Simulation summary

H:Si(100)-2×1 with both atoms of every dimer singly terminated, reaction Si-H* + Si3H8 → Si-SiH2(SiH3)* + SiH4 (ligand exchange on a hydrogen-ended surface), lateral cell size 1.18 nm² / r2SCAN+rVV10 (remark: not checked against measurements) / barrier height ΔE‡ referenced to the adsorbed reactant state 2.24 eV / transition-state energy relative to the separated reactants 1.79 eV / ΔE‡_rev (adsorbed products → TS) 2.34 eV / overall energy barrier including desorption (largest rise from any state to a subsequent one) 2.24 eV
amorphous oxide with a metal composition of In:Ga:Zn = 1:3:2, O atom (bonded to 1 In, 1 Ga and 2 Zn; 3.27 Å from the defect) at an O vacancy holding two H (charge 0; as two H on metals; the missing O was bonded to 1 Ga and 3 Zn; nearest metals Zn at 1.7 Å, Zn at 2.0 Å, Ga at 2.3 Å, Zn at 2.9 Å and Ga at 3.2 Å) / LAK on r2SCAN geometries (remark: such values missed their lab check; a learned potential made the glass) / electric quadrupole coupling constant C_Q of the O-17 nucleus 3.04 MHz
cubic RhSi (P2₁3, #198), B20 structure, [100] uniaxial tensile loading, lateral stresses relaxed to zero / r²SCAN / separation of the rhodium–silicon neighbours most extended by the load at 5.4% applied tensile strain 2.733 angstrom / separation of the rhodium–silicon neighbours most extended by the load at 6.2% applied tensile strain 2.796 angstrom / separation of the rhodium–silicon neighbours most extended by the load at 7.5% applied tensile strain 2.896 angstrom
Cl diffusion along the coincidence interface of Cu(111) with bcc Ta(110), matched at 14:10 surface cells, rotated by 10.2°, Ta strained by 3.1% and -2.7% / r²SCAN (remark: this method missed its lab check; an idealized interface) / substitutional Cl energy relative to the most stable Cl site there 0.39 eV / energy of the Cl–vacancy complex on Cu sites above the most stable Cl configuration there 0.00 eV / relative stability of the Cl interstitial/interstitialcy (energy above the lowest-energy Cl state there) 0.69 eV
monoclinic ZnGaInO₄ (P2/m, #10), complex of an Al dopant on a Ga site and a Zn vacancy, cation-ordered cell, M = 1 μB at charge +1, M = 0 μB at charge 0 / DD-r2SCAN + one-dimensional multiphonon theory with HSE06 coupling (remark: one charge is never the lowest (negative U); from an extrapolated curve; such values missed their lab check badly, and real capture can be far faster) / hole trapping cross-section at room temperature, direct multiphonon mechanism, trap charge 0 before capture 3e-15 cm²
ScAl (Pm-3m), Cu migration by the vacancy mechanism, on Al's site, paired with a vacancy of Al / r²SCAN (remark: not checked against measurements; the whole cell distorts, so it may depend on the cell's size; activation energies built on it missed their lab check) / activation energy for migration in three dimensions 2.64 eV / highest saddle-point energy for solute jumps, relative to the most stable solute–vacancy pair 2.64 eV
baddeleyite-type HfO₂, complex of an Y dopant on a Hf site and Cu in an interstitial position, charge +1, spin 1/2, about C1 symmetry, nucleus: O with 1 Cu at 1.91 Å, 2 Hf at 2.10 to 2.18 Å and 1 Y at 2.26 Å, 1.91 Å from the atom with the most spin / HSE / integrated p spin density inside the atomic PAW sphere 0.077 electrons
(101̄0) surface of LaCl₃, reaction La(CH3COO)3* → La vacancy + La(CH3COO)3(g) at a top La atom (originally bonded to 8 Cl), A = 1.96 nm² per surface cell / RPBE//r2SCAN+rVV10 (remark: not checked against measurements) / E_des(etch product) 1.61 eV